Simulation summary

reaction of adsorbed cyclo[C(CH2CH)CH(O)CHCHCHCH] with adsorbed O to adsorbed cyclo[C(CHCH)CH(O)CHCHCHCH] and OH on Ru(10-11) | rev-vdW-DF2 | transition-state C–H bond length for the bond being broken 1.51 Å | H-O bond length in the transition state (forming bond) 1.16 Å | TS imaginary mode frequency with a frozen slab (absolute value) 1321 cm⁻¹ | q_ads(TS), net Bader charge -1.84 e | ZPE(TS) − ZPE(reactant state) -0.18 eV
gaseous InH | ωB97X-D3(BJ) | permanent dipole moment 0.60 D
S at the Σ11 (113)[1-10] STGB in fcc Cu, substitutional at Cu site, 3.14 solute atoms/nm² | r²SCAN + Landauer transport (remark: this method missed its lab check on pure metals' clean boundaries; may not be converged) | segregation-induced change in GB specific resistance 0.416 fΩ m² | AR 0.481 fΩ m² | average electron reflection coefficient 35.2 % | Landauer conductance divided by cross-sectional area 0.7330 ×10¹⁵ S/m²
gaseous In(NH2), name: amidoindium | binary-encounter-Bethe (BEB) theory on Hartree-Fock orbitals with an ωB97M-V threshold (remark: not checked against measurements) | maximum total EI cross section 7.11 Å² | electron energy at the peak of the ionisation cross section 72 eV
dissociative electron capture by gaseous V(SiH3)3 to form the V(SiH3)2⁻ anion and neutral SiH3 | ωB97M-V//ωB97X-D3(BJ) (remark: not checked against measurements) | thermochemical threshold at 0 K -0.40 eV
OH-terminated amorphous TiO2 (4.1 OH nm⁻²), tetrakis(dimethylamido)titanium adsorbed, 10 Pa gas pressure, 1.46 nm² cell | transition-state theory on ωB97M-V//r²SCAN+rVV10 (remark: not checked against measurements; one patch of a glass that a learned potential made) | lg θ_eq for molecular adsorption at 250 °C, with no reactions considered -3.1
monoclinic As2Se3 in P2_1/c, C substitutional on As, site 4e (3 × Se, mean bond length 2.42 Å) | r²SCAN+rVV10 | Bader charge of the C atom in charge state +1 -0.63 e | Bader charge of the C atom in charge state 0 -0.65 e | Bader charge of the C atom in charge state -1 -0.75 e
pristine RuAl (110) facet, surface Ru atom (bonded to H, 6 Al and 4 Ru, and to C and Al of the adsorbate; 0.2 Å above the adsorbate-free surface's top heavy atom) beside intact adsorbed AlEt3, at a coverage of 1.00/nm² | r²SCAN on r²SCAN+rVV10 geometries | atoms-in-molecules (AIM) charge on Ru in the ground state -1.67 e | Bader charge of Ru with the core hole (hole charge included) -1.47 e
SiN(CH3)2* + H* → HN(CH3)2* + Si* on NbSi2 (10-12), Si-terminated surface | rev-vdW-DF2 (remark: not checked against measurements) | reaction energy relative to isolated adsorbed species, without coadsorbate interactions 0.47 eV
amorphous InGaZnO_x (In/Ga/Zn molar ratio 3/2/1), O atom (bonded to 1 In, 1 Ga and 1 Zn; 3.77 Å from the defect) at an O vacancy holding one H (charge -1; as H on metal; the missing O was bonded to 2 In and 1 Zn; nearest metals In at 2.0 Å, Zn at 2.3 Å, In at 2.5 Å, Ga at 2.8 Å and Ga at 3.4 Å) | r2SCAN meta-GGA (remark: such values missed their lab check; a learned potential made the glass; it may ionize in a larger cell; metals trap two of the electrons, and in HSE06 such forms are almost never as stable as charge +1) | oxygen-17 quadrupolar coupling C_Q -3.48 MHz | η (EFG) 0.60
W(110) (clean surface), reaction HfCl4 → HfCl3* + Cl* at a full inhibitor layer of butyl(dimethylamino)dimethylsilane (bound by SiMe2(nBu)(NMe2) → SiC8H20N* + ½ H2; 2.0 per nm²), less one molecule per cell,, supercell area of 1.48 nm² | r²SCAN+rVV10 | d(Hf–Cl) of the reacting pair at the TS 3.20 Å | d(Cl–W) of the reacting pair at the TS 3.02 Å
the reaction CH3N(CH2)CH2* → CH3N(CH)CH2* + H* on Mo(110) | harmonic transition-state theory on optB88-vdW//rev-vdW-DF2 (remark: the same calculation in rev-vdW-DF2 missed its lab check on barriers) | lg(k_fwd/s⁻¹) at 200 °C 7.5 | lg(k_fwd/s⁻¹) at 300 °C 8.5 | lg(k_fwd/s⁻¹) at 400 °C 9.2 | log10 of the site-normalized backward rate constant in s⁻¹ at unit coverages, 300 °C 4.3